First-principles data

Formula & Space group & System & Functional & Surface energy [J/m²] \\
\hline
(010) Au4InSb3 surface & Cmmm & - & r2SCAN+rVV10 & 0.65 \\
(10-13) ScHf3N surface & P3m1 & - & DFT (r2SCAN) & 1.84 \\
LaRuGe2 & P21/m & (010) surface & DFT (r2SCAN) & 1.19 \\
(11-23) MoAl5 surface & R-3c & - & DFT (r2SCAN) & 1.58 \\